Computed values

| crystal | symmetry | lab value | method | result |
|---|---|---|---|---|
| magnesium germanium diarsenide (MgGeAs₂) | No. 122 | - | r2SCAN | calculated density 4.16 g/cm^3; ΔE vs. competing phases 8 meV atom⁻¹; atomisation energy per atom 3.19 eV per atom |
| TeSe2 | P-3m1 | - | rev-vdW-DF2 | calculated density 5.85 g/cm^3; density of states at the Fermi level 0.009 per eV per atom |
| Sc₅N₇ | No. 123 | - | r2SCAN | calculated density 3.60 g/cm^3; ΔE vs. competing phases 110 meV atom⁻¹; atomisation energy per atom 6.18 eV per atom; density of states at the Fermi level 0.02 per eV per atom |
| YAl2Si2 | P-3m1 | - | r2SCAN | calculated density 3.30 g/cm^3; ΔE vs. competing phases -12 meV atom⁻¹; atomisation energy per atom 4.54 eV per atom; density of states at the Fermi level 0.31 per eV per atom |
| Li4(BH4)(NH2)3 | I213 | - | r2SCAN | calculated density 1.05 g/cm^3; ΔE vs. competing phases 5 meV atom⁻¹; atomisation energy per atom 3.30 eV per atom |
| NiPdGe | No. 129 | density = 9.74 g/cm³ (PbFCl type, X-ray density, X-ray diffraction) | r2SCAN | calculated density 9.75 g/cm^3; ΔE vs. competing phases -45 meV atom⁻¹; atomisation energy per atom 4.65 eV per atom; density of states at the Fermi level 0.15 per eV per atom |
| Bi2PtO4 | P4/ncc | - | r2SCAN | calculated density 9.95 g/cm^3; ΔE vs. competing phases 26 meV atom⁻¹; atomisation energy per atom 4.14 eV per atom; density of states at the Fermi level 0.15 per eV per atom |
| YGaN | No. 129 | - | r2SCAN | calculated density 6.25 g/cm^3; atomisation energy per atom 5.08 eV per atom; density of states at the Fermi level 0.249 per eV per atom |
| TaS2 | P63mc | TaS2 (phase not stated): density = 6.86 g/cm³ | optB86b-vdW | calculated density 6.97 g/cm^3; ΔE vs. competing phases 25 meV atom⁻¹; density of states at the Fermi level 0.50 per eV per atom |
| Ni6Au3Ga2 | P-1 | - | r2SCAN | calculated density 12.50 g/cm^3; ΔE vs. competing phases 70 meV atom⁻¹; atomisation energy per atom 4.12 eV per atom; density of states at the Fermi level 0.60 per eV per atom |
| Li2Ba2Sr2Sc2HfO8Te2 | I4/mmm | - | r2SCAN | calculated density 5.67 g/cm^3; ΔE vs. competing phases 54 meV atom⁻¹; atomisation energy per atom 5.80 eV per atom |
| Lu₂Sc₄ReN₈ | No. 12 | - | r2SCAN | calculated density 7.47 g/cm^3; ΔE vs. competing phases 97 meV atom⁻¹; atomisation energy per atom 6.34 eV per atom; density of states at the Fermi level 0.25 per eV per atom |
| Ce₂GeSi | No. 11 | - | r2SCAN | calculated density 6.30 g/cm^3; ΔE vs. competing phases 25 meV atom⁻¹; atomisation energy per atom 4.92 eV per atom; density of states at the Fermi level 0.75 per eV per atom |
| ScTi₃Ni₃Pt₉ | No. 123 | - | r2SCAN | calculated density 15.29 g/cm^3; ΔE vs. competing phases 25 meV atom⁻¹; atomisation energy per atom 6.09 eV per atom |
| Cu₂SiO₃ | No. 38 | - | r2SCAN | calculated density 3.06 g/cm^3; ΔE vs. competing phases 149 meV atom⁻¹; atomisation energy per atom 5.12 eV per atom |
| Ta5C3N3 | P-31m | - | r2SCAN | calculated density 12.82 g/cm^3; ΔE vs. competing phases 165 meV atom⁻¹; atomisation energy per atom 7.79 eV per atom; density of states at the Fermi level 0.27 per eV per atom |
| CaPb₂O₂Br₂ | No. 62 | - | r2SCAN+rVV10 | calculated density 6.41 g/cm^3; ΔE vs. competing phases 21 meV atom⁻¹; atomisation energy per atom 4.22 eV per atom |
| W₁₀Mo₅Tc₃PbSb | No. 38 | - | r2SCAN+rVV10 | calculated density 14.67 g/cm^3; ΔE vs. competing phases 47 meV atom⁻¹; atomisation energy per atom 6.96 eV per atom; density of states at the Fermi level 0.46 per eV per atom |
| Zr₃Co₄Si₄ | No. 139 | - | LDA | calculated density 6.89 g/cm^3; ΔE vs. competing phases 22 meV atom⁻¹; density of states at the Fermi level 0.64 per eV per atom |
| Ti₇Ta₅Pd₁₆ | No. 99 | - | r2SCAN | calculated density 11.10 g/cm^3; ΔE vs. competing phases 17 meV atom⁻¹; atomisation energy per atom 5.46 eV per atom; density of states at the Fermi level 0.62 per eV per atom |
| NaCa₅Cu₆P₅Te | No. 8 | - | r2SCANh | calculated density 4.26 g/cm^3; ΔE vs. competing phases 65 meV atom⁻¹ |
| Cd₂Sn₂SbAs₃ | No. 5 | - | r2SCAN+rVV10 | calculated density 5.69 g/cm^3; ΔE vs. competing phases 11 meV atom⁻¹; atomisation energy per atom 2.82 eV per atom |
| La₇Bi₃O₆S₉ | No. 8 | - | rev-vdW-DF2 | calculated density 5.60 g/cm^3; ΔE vs. competing phases 59 meV atom⁻¹ |
| HfAuIn | No. 186 | - | r2SCAN | calculated density 13.10 g/cm^3; ΔE vs. competing phases 98 meV atom⁻¹; atomisation energy per atom 4.49 eV per atom; density of states at the Fermi level 0.20 per eV per atom |
| Cu₃As₅TeO₁₈ | No. 150 | - | r2SCAN | calculated density 5.83 g/cm^3; ΔE vs. competing phases 30 meV atom⁻¹; atomisation energy per atom 4.04 eV per atom; density of states at the Fermi level 0.31 per eV per atom |
| MgHf4Nb6Sn4C8 | R-3m | - | r2SCAN | calculated density 9.08 g/cm^3; ΔE vs. competing phases 53 meV atom⁻¹; atomisation energy per atom 6.72 eV per atom; density of states at the Fermi level 0.43 per eV per atom |
| Li₂Tl | No. 191 | - | r2SCAN | calculated density 6.35 g/cm^3; ΔE vs. competing phases 38 meV atom⁻¹; atomisation energy per atom 1.98 eV per atom; density of states at the Fermi level 0.29 per eV per atom |
| LiTl₁₁Pa₄F₃₂ | No. 8 | - | PBE0 | calculated density 6.68 g/cm^3; ΔE vs. competing phases 12 meV atom⁻¹ |
| Ba₂Ni₂GeP | No. 12 | - | r2SCAN | calculated density 5.77 g/cm^3; atomisation energy per atom 4.21 eV per atom; density of states at the Fermi level 0.605 per eV per atom |
| PtIr₆Sb₆Te₄S₆ | No. 1 | - | r2SCAN+rVV10 | calculated density 9.84 g/cm^3; ΔE vs. competing phases 47 meV atom⁻¹; atomisation energy per atom 4.66 eV per atom |
| Ta₈Se₇S₇ | No. 146 | - | r2SCAN+rVV10 | calculated density 8.64 g/cm^3; ΔE vs. competing phases 27 meV atom⁻¹; atomisation energy per atom 5.95 eV per atom; density of states at the Fermi level 0.31 per eV per atom |
| AlGe₂As | No. 25 | - | r2SCAN+rVV10 | calculated density 4.50 g/cm^3; ΔE vs. competing phases 54 meV atom⁻¹; atomisation energy per atom 3.98 eV per atom |